Simulation summary

We ran RPBE on the bcc W(110) / 1 atomic plane of bcc Ta(110) / bcc W(110) junction (lowest layer listed first, strain within 2.7%, close-packed rows parallel) (remark: the same calculation in r2SCAN missed its lab check; an idealized interface) and found that its adhesion energy between the tantalum layer and the upper tungsten is 5.78 J m-2.

We ran r²SCAN+rVV10 on the bcc Mo(110) / one sheet of h-BN / bcc Mo(110) junction (ordered from the bottom up, 7:9:7 surface-cell coincidence, maximum strain 1.3%, close-packed rows of each crystal rotated from the preceding one's by 6° then 6°, zigzag rows for the 2D layer) (remark: the same calculation in r2SCAN missed its lab check; an idealized interface; a layer is distorted or partly rebuilt) and found that its work of adhesion (between the h-BN and the upper Mo) is 1.35 J/m².

When the fcc Ir(111) / Al-terminated θ-CuAl2(110) junction (bottom → top, 3:1 surface cells, ε<sub>max</sub> = 2%, close-packed rows ∥) is calculated with PBEsol (remark: the same calculation in r2SCAN missed its lab check; an idealized interface), the W<sub>ad</sub> of the Ir/CuAl<sub>2</sub> interface with Ir below is 3.75 J m-2.

When the bcc W(110) / 4 atomic planes of Mo2N (fcc metal with ordered N in half of its octahedral holes)(001) / bcc W(110) junction (listed from the bottom up, matched at 8:3:8 surface cells, strained by up to 2.7%, each crystal's close-packed rows turned from the last one's by 8° then 8°) is calculated with PBEsol (remark: the same calculation in r2SCAN missed its lab check; an idealized interface; a layer is distorted or partly rebuilt), the work of adhesion W<sub>ad</sub> of the interface between Mo<sub>2</sub>N and the top W layer is 4.73 J m-2.

When the D513 Ni2Al3(11-20) / 7 atomic planes of N-terminated rock-salt TiN(111) / D513 Ni2Al3(11-20) junction (bottom/middle/top, surface cell ratio 3:14:3, ε<sub>max</sub> = 4.1%, in-plane rotation of close-packed rows between adjacent crystals 17° (lower interface), 17° (upper interface)) is calculated with RPBE (remark: the same calculation in r2SCAN missed its lab check; an idealized interface; a lower structure may exist), the work of adhesion between the TiN and the upper Ni<sub>2</sub>Al<sub>3</sub> is 2.60 J m-2.

When the bcc Mo(110) / Zr-terminated P6/mmm Zr4Al3(10-10) junction (listed from the bottom up, matched at 12:3 surface cells, strained by up to 2.9%, close-packed rows parallel) is calculated with r2SCAN (remark: this method missed its lab check; an idealized interface), the W<sub>ad</sub> of the Mo/Zr<sub>4</sub>Al<sub>3</sub> interface with Mo below is 3.81 J m-2.

We ran r2SCAN on the interface between hcp Ti(0001) and fcc Cu(111) (layers listed bottom to top, 3:4 commensurate supercell, up to 0.3% strain, close-packed directions misaligned by 30° between successive crystals) (remark: this method missed its lab check; an idealized interface) and found that its work of adhesion between lower Ti and upper Cu is 3.36 J m-2.

When the coincidence interface of B20 CoSi(001) with O-terminated α-quartz SiO2(0001) (matched at 8:7 surface cells, rotated by 0°, SiO2 strained by 2.9% and 1.8%) is calculated with r²SCAN+rVV10 (remark: the same calculation in r2SCAN missed its lab check; an idealized interface; a lower structure may exist; the partner has distorted; the bare oxygen-rich face may have a lower form; the interface was relaxed in a higher electronic state; its electronic or magnetic state is unsure), the work of adhesion is 4.63 J m-2 and the work of separation along the original interface plane, each face keeping its interfacial atoms is 5.19 J m-2.